Computed values

[ωB97X-D3(BJ)] gas-phase protolysis SiH(N(CH3)2)3 + CH3SH → Si(N(CH3)2)3(SCH3) + H2: r(Si–H) of the reacting bond in the first reactant = 1.49 Å, Mayer bond order (MBO) of the reactive Si–H bond in the first reactant = 0.97, net charge on the Si atom in reactant 1 by Hirshfeld partitioning = 0.41 e, bond distance d(H–S) (reactant 2, reacting bond) = 1.34 Å, MBO(H–S) for the reacting bond in the second reactant = 0.98
[ωB97X-D3(BJ)] gas-phase reaction SiH2FN(CH3)2 + HF → SiHF2N(CH3)2 + H2: r(Si–H) of the reacting bond in the first reactant = 1.48 Å, Mayer bond order (MBO) of the reactive Si–H bond in the first reactant = 0.95, net charge on the Si atom in reactant 1 by Hirshfeld partitioning = 0.43 e, bond distance d(H–F) (reactant 2, reacting bond) = 0.93 Å, MBO(H–F) for the reacting bond in the second reactant = 0.97
[B3LYP-D4/C-PCM] transition state in the aqueous oxidation of the Si-H bond of SiH3-H by peracetic acid with HF, 3 further explicit waters, etchant at 1 mol/L, its parts already together, one-step oxidation; at this point: Si-O forms, H-O forms, Si-H breaks, O-O breaks and 4 H transfers: Si–H(leaving group) distance = 1.578 Å, absolute value of the imaginary frequency = 721 cm-1, bond-forming Si–O distance = 1.841 Å, angle of the bond being formed to the leaving-group bond = 59 deg
[ωB97X-D3(BJ)] transition state of the gas-phase ligand exchange MoH2Cp2 + SiCl4 → MoHCp2Cl + SiHCl3, on the S = 0 spin surface: r(Si–H) for the bond being formed = 1.49 Å, Mayer bond index for the forming Si-H bond = 0.74